First-principles data

## Mn2CoNi (C2/m)
DFT-PBEsol results
theoretical band gap: 0.00 eV

## RhLaMgSi2 (I-4m2, #119)
HISS results
theoretical band gap: 0.00 eV